DFT results

[r²SCAN] CsKRuO4 (cesium potassium ruthenium oxide) (#5): maximum local moment m_max = 0.79 Bohr magnetons, saturation magnetization = 0.00 T, energy by which FM order is favored over the best competing order = -1 meV per magnetic atom
[r2SCAN+U] LiCoSi2O6 (P1): cell volume per atom = 10 Å^3/atom
[r²SCAN] Sr2ZnIrO6 (P21/c): formation energy = -2.0 eV atom⁻¹
[r²SCAN] bismuth thioiodide (#109): net magnetization = 0.0 μB per atom